{"compound": "amorphous indium gallium zinc oxide with an atomic ratio of In:Ga:Zn = 1:3:2", "system": "O atom (bonded to 1 In, 2 Ga and 1 Zn; to 2 Ga and 1 Zn without the defect; 2.50 Å from the defect) at an O vacancy holding two H (charge 0; as two H on metals; the missing O was bonded to 2 Ga and 2 Zn; nearest metals Zn at 1.9 Å, Ga at 2.0 Å, Ga at 2.1 Å, Zn at 2.4 Å and Zn at 3.4 Å)", "method": "LAK on r²SCAN geometries", "remark": "such values missed their lab check; a learned potential made the glass", "quadrupole coupling C_Q of ¹⁷O [MHz]": -2.92}
{"compound": "fluorinated m-ZrO2(-111) with 18.0 F/nm²", "system": "reaction ZrI2* + F* + HI(g) → ZrI3* + HF(g) at a top Zr atom (originally bonded to 6 F; already out on the surface, 6.4 Å from its lattice site), reconstructed surface, 1.33 nm² cell", "method": "rev-vdW-DF2//r²SCAN+rVV10", "remark": "not checked against measurements; a state may be metastable; the surface has many rebuilt forms, and lower ones may exist; the surface is metastable, as it has a lower form", "reaction energy of the ligand's uptake [eV]": 0.37}
{"compound": "aqueous conversion of [Ba(C2H3O2)(H2O)8]⁺ (tricapped trigonal prismatic, singlet, ligand bound by 1 carboxyl O) to [Ba(C2H3O2)(H2O)7]⁺ (tricapped trigonal prismatic, singlet, ligand bound by 2 carboxyl O)", "system": "balanced by liquid water; ligand, in any protonation state: acetate", "method": "PBE0-D3(BJ)/SMD//B3LYP-D4 with no outer waters", "remark": "not checked against measurements", "standard Gibbs energy change at 25 °C [kJ/mol]": -4.3}
{"compound": "Si0.5Ge0.5(100)-(2 × 1) with singly H-capped dimer atoms and 13.1 × 10¹⁴ cm⁻² of added O", "system": "recoil ejection of SiO from the surface, recoil of 22.4 eV along the outward normal given to the entire SiO group with the ligands it shares with neighbours, 3 Si–O and 1 O–Si surface bonds, Si 4.83 Å beneath the top atom, cell area 1.22 nm², 0 K, one trajectory", "method": "r²SCAN molecular dynamics", "force pulling the SiO back (at 64.47 fs) [eV/Å]": 3.15, "force pulling the SiO back (at 81.25 fs) [eV/Å]": 1.71, "force pulling the SiO back (at 103.75 fs) [eV/Å]": 0.33, "force pulling the SiO back (at 129.25 fs) [eV/Å]": 0.48, "force pulling the SiO back (at 159.11 fs) [eV/Å]": -0.37, "force pulling the SiO back (at 191.71 fs) [eV/Å]": 0.04}
{"compound": "gas-phase dissociation TiPh(OMe)3 → Ti(OMe)3 + Ph", "method": "PBE0-D3(BJ)//ωB97X-D3(BJ)", "remark": "not checked against measurements", "bond dissociation energy at 0 K [eV]": 2.77}
{"compound": "Ru substituting for Ti at the coincidence interface of C54 TiSi2(001) with Ta-terminated WC-type TaN(0001)", "system": "one solute atom per 1.38 nm², matched at 7:19 surface cells, rotated by 4.2°, TaN strained by -1.2% and -1.8%, with a the shortest axis and c the longest", "method": "RPBE", "remark": "not checked against measurements; an idealized interface, with no sites tried inside the TaN", "segregation energy from a substitutional site in bulk TiSi2 (negative if bound) (most stable site) [eV]": -0.71}
{"compound": "adsorbed CH3CH2O on Ru(0001) with preadsorbed CH2CHCH2 at 2.9 per nm²", "system": "surface cell area 1.02 nm²", "method": "RPBE//rev-vdW-DF2", "remark": "the same calculation in rev-vdW-DF2 missed its lab check on clean surfaces", "formation energy (against CH4(g), H2O(g) and H2(g)) [eV]": 2.21, "change in adsorption energy from the clean surface (positive if weaker) [eV]": 0.37}
{"compound": "BN", "space_group": "F-43m", "system": "Mg on B's site next to Si on B's site, charge +1, spin 1/2, about Cs symmetry, nucleus: Si with 4 N at 1.65 to 1.69 Å, part of the defect, 4.29 Å from the atom with the most spin", "method": "DD-PBE0 on HSE06 geometries", "remark": "the isotropic part lacks core polarization", "isotropic ²⁹Si hyperfine coupling a [MHz]": 1.21, "axial ²⁹Si hyperfine coupling b (A∥ = a + 2b) [MHz]": -0.43}
{"compound": "non-crystalline SiOₓ of composition x = 1.75 (Si40O70 cell)", "system": "reaction Si-O + HCl → Si-Cl + H-O of one molecule with one Si-O bond, for a representative 1.62 Å Si–O bond, attacked Si coordinated by 3 O and 1 Si, leaving O by 2 Si, Si–O–Si angle 156°", "method": "r²SCAN+rVV10", "remark": "barely checked against measurements; the glass is a bond-switching model; probably about 0.2 eV too low, to judge by coupled cluster on molecules", "transition-state energy (relative to the free gas and the empty glass) [eV]": 2.11, "activation barrier (from the molecule's lowest state beside the bond) [eV]": 1.25}
{"compound": "wurtzite GaN", "space_group": "P63mc, #186", "system": "Pb substitutional on Ga (PbGa), charge 0, spin 1/2, about C3v symmetry, nucleus: Ga with 4 N at 1.95 to 1.96 Å, 2.92 Å from the atom with the most spin", "method": "DD-PBE0 on HSE06 geometries", "remark": "the isotropic part lacks core polarization", "isotropic ⁶⁹Ga hyperfine coupling a [MHz]": -6.67, "axial ⁶⁹Ga hyperfine coupling b (A∥ = a + 2b) [MHz]": 0.48}
{"compound": "Ru(acac)3 adsorbed on hydroxylated anatase TiO2(001), with 4.7 terminal OH per nm²", "system": "adsorbed as the whole molecule, 0.39 per square nanometre", "method": "r²SCAN+rVV10", "remark": "not checked against measurements; the gap nearly closes, so it's sensitive to the cell and method; the real surface's reconstruction is left out", "adsorption energy (negative if bound) [eV]": -1.40}
{"compound": "interstitial O in amorphous In-Zn oxide (In:Zn = 1:1)", "system": "at a site where it rests at charge 0 as a peroxide ion, with O bonded to Zn at 1.99 Å, In at 2.13 Å, Zn at 2.46 Å, and O bonded to Zn at 1.94 Å, In at 2.42 Å, Fermi level at the conduction band minimum, against ½O2", "method": "HISS", "remark": "a learned potential made the glass; not checked against measurements, and a related check on crystals missed; a single hole may be bound too weakly; one site in one model; a lower form of another sort isn't counted", "formation energy (charge -1) [eV]": -0.04}